Calculated properties

In the lab, GaSb (F-43m) shows a Knoop hardness of 4.48 GPa (sphalerite, varies by 0.27 GPa with indenter orientation), a longitudinal speed of sound of 4.3 km/s, a transverse speed of sound of 2.52 km/s and a Debye temperature of 266 K (zincblende, 300 K). Calculations on zinc-blende gallium(III) antimonide [No. 216] with PET-OMAD-S (machine-learned potential) yield a Vickers hardness (empirical estimate) of 3.937 GPa, a longitudinal speed of sound in a polycrystal of 3.852 km/s, a transverse speed of sound in a polycrystal of 2.162 km/s and an elastic Debye temperature of 234.5 K.
With LDA, we obtain for ordered AlSb0.75As0.25 [No. 215] a Vickers hardness (empirical estimate) of 5.188 GPa, a longitudinal speed of sound in a polycrystal of 4.992 km/s, a transverse speed of sound in a polycrystal of 2.844 km/s and an elastic Debye temperature of 314.6 K.
Calculations on ordered GaAs0.25P0.75 [No. 215] with PBEsol yield a Vickers hardness (empirical estimate) of 7.635 GPa, a longitudinal speed of sound in a polycrystal of 5.751 km/s, a transverse speed of sound in a polycrystal of 3.359 km/s and an elastic Debye temperature of 404.0 K.
With PBE, we obtain for B3P2N [Imm2] a Vickers hardness (empirical estimate) of 27.69 GPa, a longitudinal speed of sound in a polycrystal of 11.97 km/s, a transverse speed of sound in a polycrystal of 7.702 km/s and an elastic Debye temperature of 1180 K.
Calculations on InB3N4 [No. 215] with PET-OMAD-S (machine-learned potential) yield a Vickers hardness (empirical estimate) of 23.64 GPa, a longitudinal speed of sound in a polycrystal of 9.521 km/s, a transverse speed of sound in a polycrystal of 5.446 km/s and an elastic Debye temperature of 901.0 K.